Calculated properties

Q: What does LDA give for trigonal TiSSe (No. 156) (remark: doubtful: it includes the strain energy of another functional's geometry)?
A: The formation energy is -1.3 eV/atom.

Task: estimate the HSE06 result for Pd3MoSe5 (R3) (remark: doubtful: it includes the strain energy of another functional's geometry).
Answer: formation energy -0.1 eV/atom